DFT results

| Formula | System | Method | Remark | Result |
|---|---|---|---|---|
| a-Ti0.8Zr0.2O2 | - | r2SCAN+rVV10 | a learned potential made the glass | constant-volume specific heat (harmonic approximation, 100 K) 0.218 J/g·K; constant-volume specific heat (harmonic approximation, 150 K) 0.358 J/g·K; constant-volume specific heat (harmonic approximation, 200 K) 0.471 J/g·K; constant-volume specific heat (harmonic approximation, 250 K) 0.555 J/g·K; constant-volume specific heat (harmonic approximation, 300 K) 0.617 J/g·K; constant-volume specific heat (harmonic approximation, 400 K) 0.698 J/g·K |
| a-O0.6Y0.4 | Y-site Ga, average over sites | DFT-r2SCAN | the same calculation in HSE06 failed its lab check; a learned potential made the glass | transition level ε(+/0) measured from the VBM 0.27 eV; transition level ε(0/-) measured from the VBM 3.50 eV; transition level ε(-/2-) measured from the VBM 2.70 eV; transition level ε(0/2-) measured from the VBM 3.10 eV |